{"compound": "SbScSe2Te", "system": "free-standing 2D crystal, biaxially strained in plane by +2%", "method": "LDA", "remark": "without LO-TO splitting", "highest Γ-point phonon frequency [cm⁻¹]": 248}
{"compound": "rock-salt NbC", "space_group": "Fm-3m", "method": "PBE", "remark": "without LO-TO splitting", "highest Γ-point phonon frequency [cm⁻¹]": 517, "experimental value": "zone-centre TO phonon 17 THz (zone-centre optical mode, TO and LO not distinguished)"}
{"compound": "half-Heusler yttrium platinum bismuthide", "method": "r²SCAN", "remark": "without LO-TO splitting", "highest Γ-point phonon frequency [cm⁻¹]": 162}
{"compound": "CdClI2Rb", "space_group": "P4/mmm", "system": "at 4 GPa", "method": "PBE", "remark": "without LO-TO splitting", "highest Γ-point phonon frequency [cm⁻¹]": 286}
{"compound": "As3GaIn2", "space_group": "Imm2", "method": "r²SCAN", "remark": "doubtful; without LO-TO splitting", "highest Γ-point phonon frequency [cm⁻¹]": 248}
{"compound": "cristobalite-type boron arsenate", "space_group": "I-4", "method": "PBEsol", "remark": "without LO-TO splitting", "highest Γ-point phonon frequency [cm⁻¹]": 941}
{"compound": "GaInPSb", "space_group": "P3m1", "method": "PBEsol", "remark": "without LO-TO splitting", "highest Γ-point phonon frequency [cm⁻¹]": 326}
{"compound": "CaMgO6Ti2", "space_group": "Imm2", "method": "rigid-ion Morse (force field)", "remark": "without LO-TO splitting", "highest Γ-point phonon frequency [cm⁻¹]": 870}